[PBEsol] Co2FeAl in P4/mmm: electron-phonon mass enhancement parameter λ of minority-spin carriers = 0.10, minority-spin transport electron-phonon coupling constant = 0.12
[r2SCAN] SrAu2O4 in I41/a: average phonon frequency of the Sr atoms = 134 cm⁻¹, average phonon frequency of the Au atoms = 158 cm⁻¹, average phonon frequency of the O atoms = 457 cm⁻¹